{"compound": "Na2RbPS4", "space_group": "I-42m, No. 121", "method": "LDA", "heat of formation [eV/atom]": -1.04}
{"compound": "InTi2C", "space_group": "R3m, No. 160", "method": "r2SCAN+SOC", "heat of formation [eV/atom]": -0.80}
{"compound": "Mg3CdS3Se", "space_group": "Cm", "method": "PET-OMAD-S (machine-learned potential)", "heat of formation [eV/atom]": -1.18}
{"compound": "InGa2P3", "space_group": "P63mc, No. 186", "method": "N12", "heat of formation [eV/atom]": -0.32}
{"compound": "InGa2", "space_group": "I4/mmm, No. 139", "method": "HSE06", "remark": "doubtful: it includes the strain energy of another functional's geometry", "heat of formation [eV/atom]": 0.07}
{"compound": "CdSbSe3", "space_group": "R-3", "method": "HSE06+D3(BJ)", "heat of formation [eV/atom]": -0.27}
{"compound": "CdZn7O8", "space_group": "P3m1, No. 156", "method": "r²SCAN", "heat of formation [eV/atom]": -1.56}
{"compound": "BaHfV2O8", "space_group": "P-3m1, No. 164", "method": "BEEF-vdW", "heat of formation [eV/atom]": -2.97}
{"compound": "Ba2SrAl2As4", "space_group": "C2/m", "method": "LDA", "heat of formation [eV/atom]": -0.99}
{"compound": "TaTi2C2N", "space_group": "P3m1", "method": "HSE06", "remark": "doubtful: it includes the strain energy of another functional's geometry", "heat of formation [eV/atom]": -1.16}
{"compound": "Ca6SeS4", "space_group": "C2/m", "method": "HSE06", "heat of formation [eV/atom]": -2.05}
{"compound": "LuCuSn", "space_group": "P63mc, No. 186", "method": "PET-OMAD-S (machine-learned potential)", "heat of formation [eV/atom]": -0.58}
{"compound": "HfSe2IBr", "space_group": "C2", "method": "LDA", "remark": "doubtful: it includes the strain energy of another functional's geometry", "heat of formation [eV/atom]": -1.15}
{"compound": "In4GaSb5", "space_group": "I-4", "method": "PBEsol", "heat of formation [eV/atom]": -0.08}
{"compound": "AlGaAsSb", "space_group": "R3m, No. 160", "method": "LDA", "remark": "doubtful: it includes the strain energy of another functional's geometry", "heat of formation [eV/atom]": -0.21}
{"compound": "KY2NbO6", "space_group": "C2/m, No. 12", "method": "LDA", "remark": "doubtful: it includes the strain energy of another functional's geometry", "heat of formation [eV/atom]": -3.38}